When the reaction Ge-H* + AlCl3 → Ge-Cl* + AlHCl2 (ligand's swap with surface hydrogen) on 2×1-reconstructed Ge(100) with each dimer atom terminated by one H (1.28 nm² supercell) is calculated with transition-state theory on ωB97M-V//r²SCAN+rVV10 (remark: not checked against measurements; the products lie above the transition state), the log10(rate/s⁻¹) per free site from the gas at 1 Torr, 200 °C is 0.3, the log10(rate/s⁻¹) per free site from the gas at 1 Torr, 300 °C is 0.5, the log10(rate/s⁻¹) per free site from the gas at 1 Torr, 400 °C is 0.7, the log10[k(100 °C)/s⁻¹], starting from the adsorbed state is -0.2, the log10[k(200 °C)/s⁻¹], starting from the adsorbed state is 2.5 and the log10[k(300 °C)/s⁻¹], starting from the adsorbed state is 4.3.

We ran transition-state theory on rev-vdW-DF2//r²SCAN+rVV10 on the reaction O-H* + AlMe3 → O-AlMe2* + CH4 (first ligand exchange) on α-cristobalite SiO2(101) bearing 2.4 OSiMe3 groups and 2.4 OH groups per nm² (cell area 1.63 nm²) (remark: r2SCAN+rVV10 missed its lab check on barriers) and found that its log10(r/s⁻¹) per free site from the gas at 1 Torr and 100 °C is 3.5, its log10(r/s⁻¹) per free site from the gas at 1 Torr and 200 °C is 2.4, its log10(r/s⁻¹) per free site from the gas at 1 Torr and 300 °C is 1.8, its log10(r/s⁻¹) per free site from the gas at 1 Torr and 400 °C is 1.4, its base-10 log of the elementary-step rate constant, in s⁻¹, from the adsorbed initial state at 100 °C is 6.5 and its base-10 log of the elementary-step rate constant, in s⁻¹, from the adsorbed initial state at 200 °C is 7.6.

We ran transition-state theory on HSE06-D3(BJ)//r²SCAN+rVV10 on the etch step (*N)(*O)2Si(NH2) + HF(g) → (*N)(*O)SiF(NH2) + *OH (HF breaking the Si-O back bond) on amorphous Si2N2O with 1.7 NH2, 3.4 OH and 3.4 NH per nm² (at the Si that starts bonded to O at 1.63, O at 1.64, N at 1.71 and N at 1.72 Å, whose 1.63 Å bond breaks, 1.18 nm² cell) (remark: r2SCAN+rVV10 missed its lab check on barriers; its edge-sharing tetrahedra may be unusually reactive; one patch of a glass that a learned potential made; one site of one small amorphous model; the surface is metastable, as it has a lower form) and found that its log10(r/s⁻¹) for barrier crossing per vacant site from the gas at 1 Torr and 250 °C is -0.1, its log10(r/s⁻¹) for barrier crossing per vacant site from the gas at 1 Torr and 600 °C is 0.9, its log base 10 of the per-second reaction rate constant of the adsorbed species at 25 °C is -6.1, its log base 10 of the per-second reaction rate constant of the adsorbed species at 250 °C is 2.2 and its log base 10 of the per-second reaction rate constant of the adsorbed species at 600 °C is 6.6.

We ran transition-state theory on r²SCAN+rVV10 on the reaction N-H* + ZnMe2 → N-ZnMe* + CH4 (first ligand exchange) on (0001) face of β-Si3N4 bearing 6.0 NH2 and 6.0 NH per 100 Å² (cell area 1.50 nm²) (remark: this method missed its lab check on barriers) and found that its log10(r/s⁻¹) per free site from the gas at 1 Torr and 100 °C is -7.2, its log10(r/s⁻¹) per free site from the gas at 1 Torr and 200 °C is -5.5, its log10(r/s⁻¹) per free site from the gas at 1 Torr and 300 °C is -4.3, its log10(r/s⁻¹) per free site from the gas at 1 Torr and 400 °C is -3.5, its base-10 log of the elementary-step rate constant, in s⁻¹, from the adsorbed initial state at 100 °C is -3.4 and its base-10 log of the elementary-step rate constant, in s⁻¹, from the adsorbed initial state at 200 °C is -0.1.

When the etch step (*Si)(*SiH)2SiBr + HBr(g) → (*SiH)2SiBr2 + *SiH (HBr breaking the Si-Si back bond) on Si(110), with one H on each top Si atom (1.25 nm² cell) is calculated with transition-state theory on HSE06-D3(BJ)//r²SCAN+rVV10 with a ωB97M-V cluster correction (remark: r2SCAN+rVV10 missed its lab check on barriers), the log10(r/s⁻¹) for barrier crossing per vacant site from the gas at 1 Torr and 25 °C is -35.2, the log10(r/s⁻¹) for barrier crossing per vacant site from the gas at 1 Torr and 250 °C is -18.7, the log10(r/s⁻¹) for barrier crossing per vacant site from the gas at 1 Torr and 600 °C is -9.7, the log base 10 of the per-second reaction rate constant of the adsorbed species at 25 °C is -28.7 and the log base 10 of the per-second reaction rate constant of the adsorbed species at 250 °C is -10.9.

When the reaction AlMe3 → AlMe2* + Me* (dissociative adsorption) on bare (001) surface of monoclinic WO3 (1.08 nm² supercell) is calculated with transition-state theory on r²SCAN+rVV10 (remark: this method missed its lab check on barriers), the log10(rate/s⁻¹) per free site from the gas at 1 Torr, 300 °C is 3.5 and the log10(rate/s⁻¹) per free site from the gas at 1 Torr, 400 °C is 2.8.

We ran transition-state theory on RPBE//r²SCAN+rVV10 on the etch step CF4(g) → CF3 (on 3 W) + F (on 1 W) (CF4 breaking its C-F bond) on W-terminated WC(0001) slab, bare (0.88 nm² supercell) (remark: not checked against measurements) and found that its log10(rate/s⁻¹) per free site, from the gas at 1 Torr and 25 °C is -23.0, its log10(rate/s⁻¹) per free site, from the gas at 1 Torr and 250 °C is -11.4 and its log10(rate/s⁻¹) per free site, from the gas at 1 Torr and 600 °C is -5.0.

When the reaction O-SiH(NMe2)2* + H2O → O-SiH(NMe2)(OH)* + HNMe2 (co-reactant's ligand exchange; following O-H* + SiH(NMe2)3 → O-SiH(NMe2)2* + HNMe2; the grafted Si is bonded to one O of the surface) on a-InGaZnO4 at a surface coverage of 6.9 OH/nm² (cell area 1.16 nm²) is calculated with transition-state theory on RPBE//r²SCAN+rVV10 (remark: r2SCAN+rVV10 missed its lab check on barriers; a higher saddle may lie on the way; one patch of a glass that a learned potential made; this method's largest rise lies between other states), the log10(r/s⁻¹) per free site from the gas at 1 Torr and 100 °C is 4.8, the log10(r/s⁻¹) per free site from the gas at 1 Torr and 200 °C is 4.2, the log10(r/s⁻¹) per free site from the gas at 1 Torr and 300 °C is 3.8, the log10(r/s⁻¹) per free site from the gas at 1 Torr and 400 °C is 3.6, the base-10 log of the elementary-step rate constant, in s⁻¹, from the adsorbed initial state at 100 °C is 11.7 and the base-10 log of the elementary-step rate constant, in s⁻¹, from the adsorbed initial state at 200 °C is 11.9.

We ran transition-state theory on RPBE//r²SCAN+rVV10 on the reaction Ge2H6(g) → GeH3* + GeH3* (dissociative adsorption; GeH3 goes to the Ge atom and GeH3 to the P atom) at the two atoms of one dimer (bare Ge and bare P) on H/Ge(001)-(2×1), H-covered everywhere but the reaction site (2.56 nm² supercell) (remark: r2SCAN+rVV10 missed its lab check on barriers) and found that its log10(rate/s⁻¹) per free site from the gas at 1 Torr, 300 °C is -7.0, its log10(rate/s⁻¹) per free site from the gas at 1 Torr, 400 °C is -5.7 and its log10(rate/s⁻¹) per free site from the gas at 1 Torr, 500 °C is -4.6.

When the reaction SiHCl(g) + H* → SiH2Cl* (insertion in a surface bond) at a surface Si atom on H-covered 3C-SiC(001)-2×1 (1.52 nm² cell) is calculated with transition-state theory on RPBE//r²SCAN+rVV10 (remark: not checked against measurements), the log10(rate/s⁻¹) per free site from the gas at 1 Torr, 1100 °C is 1.3, the log10(rate/s⁻¹) per free site from the gas at 1 Torr, 1350 °C is 1.5 and the log10(rate/s⁻¹) per free site from the gas at 1 Torr, 1600 °C is 1.6.

We ran transition-state theory on rev-vdW-DF2//r²SCAN+rVV10 on the reaction H2(g) + CH3* → H* + CH4(g) (exchange with a surface group; the molecule's H atom bonds to the surface group's C atom, and the rest of the molecule stays on the surface) at a surface Ga atom on otherwise clean GaSb(110) (a neighbouring Sb bears H, 1.58 nm² cell) (remark: not checked against measurements) and found that its log10(rate/s⁻¹) per free site from the gas at 1 Torr, 400 °C is -7.0, its log10(rate/s⁻¹) per free site from the gas at 1 Torr, 550 °C is -5.1 and its log10(rate/s⁻¹) per free site from the gas at 1 Torr, 700 °C is -3.8.

When the etch step *Hf + *OH + HCl(g) → *Hf-Cl + H2O(g) (HCl turning OH into H2O) on amorphous HfO2 with 6.7 OH per nm² (1.19 nm² cell) is calculated with transition-state theory on HSE06-D3(BJ)//r²SCAN+rVV10 (remark: not checked against measurements; a barrierless path may exist; a higher saddle may lie on the way; a lower path may exist; one patch of a glass that a learned potential made; the products lie above the transition state; the saddle covers only a later part of the step), the log10(rate/s⁻¹) per free site, from the gas at 1 Torr and 600 °C is 4.5, the log₁₀ k at 25 °C (k in s⁻¹, from the initial state) is 11.2, the log₁₀ k at 250 °C (k in s⁻¹, from the initial state) is 11.6 and the log₁₀ k at 600 °C (k in s⁻¹, from the initial state) is 11.8.